First-principles data

## V2Si (I4/mmm)
r2SCAN meta-GGA results
net magnetic moment μ: 0.00 μ_B/atom

## α-Na2MgPb
r2SCAN meta-GGA results
mass per unit volume: 4.08 g/cc
E_compound − E_competing phases: -34 meV/atom
E_coh: 1.93 eV atom⁻¹
N(EF): 0.02 per eV per atom

## V12Fe5B2 (No. 65), element: B, hole: whole
r2SCAN, with a whole hole results
absorption cross-section at the first B K-edge peak with a full core hole: 2.526 Mb

## La3Co4Ni11 (Cmmm)
r2SCAN meta-GGA results
largest local moment: 1.88 Bohr magnetons
saturation magnetization: 0.47 T
Fermi-level spin polarization magnitude: 55 %
magnetic energy difference ΔE = E_other − EFM (lowest-energy other order): 8 meV per magnetic atom

## Y4MnCoSi4 (No. 11)
r2SCAN meta-GGA results
largest local moment: 3.49 Bohr magnetons
saturation magnetization: 0.00 T
Fermi-level spin polarization magnitude: 0.00 %
magnetic energy difference ΔE = E_other − EFM (lowest-energy other order): -41 meV per magnetic atom

## Cu3FeGaRh3O9 (No. 156)
r2SCAN+U results
mass per unit volume: 6.56 g/cc
E_compound − E_competing phases: 42 meV/atom

## Ni2ZrO4 (No. 76)
r2SCAN+U results
largest local moment: 1.67 Bohr magnetons
saturation magnetization: 0.00 T
magnetic energy difference ΔE = E_other − EFM (lowest-energy other order): -12 meV per magnetic atom

## Sr2Sc2O5 (No. 63)
r2SCAN meta-GGA results
computed smallest valence-to-conduction band separation at the same k-point: 3.75 eV

## CaBi2TeSe3 (No. 160)
r2SCAN meta-GGA results
cell volume per atom: 30.7 Å^3/atom

## Bi2Pd3S6 (No. 12)
r2SCAN+rVV10 results
computed band gap: 0.45 eV

## (011) Nb5MoBiSb surface (No. 25)
r2SCAN meta-GGA results
specific surface energy: 2.00 J/m^2

## Ti3Fe4Ge6 (No. 11)
DFT (PBEsol) results
cell volume per atom: 14.1 Å^3/atom

## Ti2ReCo (Fm-3m)
r2SCAN meta-GGA results
largest local moment: 1.10 Bohr magnetons
saturation magnetization: 0.00 T
Fermi-level spin polarization magnitude: 0.00 %
magnetic energy difference ΔE = E_other − EFM (lowest-energy other order): -26 meV per magnetic atom

## SnPo (Fm-3m), (210) surface
r2SCAN+rVV10 results
specific surface energy: 0.38 J/m^2

## Mo2MnRu3Al2 (Pn-3m), (100) surface
r2SCAN meta-GGA results
specific surface energy: 2.65 J/m^2

## LiGaSn2P4 (No. 82)
HSE06 hybrid DFT results
cell volume per atom: 22.8 Å^3/atom

## InNb2O6 (C2/m)
r2SCAN meta-GGA results
compression modulus: 84 GPa

## uzonite (tetraarsenic pentasulfide)
r2SCAN+rVV10 results
modulus of rigidity: 9 GPa
Young's modulus: 21 GPa

## Y2RuO5 (No. 12)
r2SCAN+rVV10 results
cell volume per atom: 13.0 Å^3/atom

## MnRh3Sb4 (No. 10)
r2SCAN+rVV10 results
cell volume per atom: 19.4 Å^3/atom

## YAu4P2F (No. 64)
r2SCAN+rVV10 results
net magnetic moment μ: 0.00 μ_B/atom

## MgZn2Se3 (Imm2), light: 450, lifetime: 1, gap: HSE06, bands: semilocal, shift: -0.1
a photovoltaic cell's simulation (drift-diffusion from r2SCAN and HSE06, with an input set by hand) results
remark: with an input set by hand
power conversion efficiency under 450 nm laser illumination: 64.0 %
open-circuit voltage (VOC) at a laser wavelength of 450 nm: 2.09 V
zero-bias spectral responsivity (SR) at a laser wavelength of 450 nm: 359 mA/W
FF (laser, λ = 450 nm): 85 %

## scandium(III) sulfide (Sc2S3) (No. 70)
diffusion Monte Carlo on cohesion (with LDA's fixed nodes, against r2SCAN+rVV10) results
diffusion Monte Carlo correction to the cohesive energy: -0.29 eV atom⁻¹

## Sc2SnO5 (Pbcn), no spin
r2SCAN meta-GGA results
cell volume per atom: 13.3 Å^3/atom